{"formula": "V5Ir", "sg": "Cmmm", "xc": "GGA-PBEsol", "remark": "doubtful: two programs disagree under PBEsol", "extinction coefficient at 589 nm": 4.026, "extinction coefficient at 193 nm": 2.583}
{"formula": "Si₄Ge₃Sn", "sg": "Cmm2", "xc": "TASK", "remark": "doubtful", "extinction coefficient at 589 nm": 0.193}
{"formula": "KBrI₆", "sg": "R-3m", "xc": "GGA-PBEsol", "remark": "doubtful", "extinction coefficient at 589 nm": 2.405}
{"formula": "Hf₇Si", "sg": "I4/mmm", "xc": "r²SCAN", "remark": "doubtful: two programs disagree under PBEsol", "extinction coefficient at 589 nm": 3.137}
{"formula": "orthorhombic GeS", "sg": "Pnma", "case": "+1.8% shear strain between [010] and [001]", "xc": "HSE", "remark": "doubtful", "extinction coefficient at 589 nm": 0.025}
{"formula": "Ti4N5", "sg": "I4/m", "xc": "r²SCAN", "remark": "doubtful: two programs disagree under PBEsol", "extinction coefficient at 589 nm": 1.674}
{"formula": "P4Se2S3", "sg": "C2/c", "case": "on the lattice of As4Se2S3", "xc": "r2SCAN-L", "remark": "doubtful", "extinction coefficient at 589 nm": 0.729}
{"formula": "MgHg₃CdSe₅", "sg": "Imm2", "case": "at 1.5 GPa", "xc": "r²SCAN", "remark": "doubtful", "extinction coefficient at 589 nm": 0.527}
{"formula": "HgCdTl₄Si₂S₈", "sg": "P-42m", "xc": "SOGGA11-X", "remark": "doubtful", "extinction coefficient at 589 nm": 0.000}
{"formula": "Ga₂Hf₆Ge", "sg": "P4/mmm", "xc": "GGA-PBEsol", "remark": "doubtful: two programs disagree under PBEsol", "extinction coefficient at 589 nm": 3.351}
{"formula": "Cr", "sg": "Im-3m", "case": "-0.5% biaxial strain in the (001) plane", "xc": "r²SCAN", "remark": "doubtful: two programs disagree under PBEsol", "extinction coefficient at 589 nm": 4.070, "extinction coefficient at 193 nm": 2.510}
{"formula": "NbAs", "sg": "Pnma", "case": "on the lattice of MoAs", "xc": "GGA-PBEsol", "remark": "doubtful: two programs disagree under PBEsol", "extinction coefficient at 589 nm": 2.435}